DFT results

Compound	Case	Theory	Shortest distance from the molecule's H to the surface's Ru [Å]	Height of the precursor's Hf above the undisturbed layer's top heavy atom [Å]	Net Bader charge of the adsorbed molecule [e]
bare Ru(0001)	methoxo(methyl)bis(methylcyclopentadienyl)hafnium adsorbed on a full inhibitor layer of 3-hexyne (bound by hexyne → C6H9* + ½ H2; 3.2 per nm²), less one molecule per cell,, 1.57 nm² cell	r²SCAN+rVV10	2.81	2.2	-0.03